First-principles data

ordered Ta0.25Nb0.75Co2 in P3m1, #156, moments aligned ferromagnetically; DFT (PBEsol); volume per atom 12.2 A^3/atom
Mg4Zn3O7 in R-3m, #166; DFT (PBE); ΔE_f -2.08 eV/atom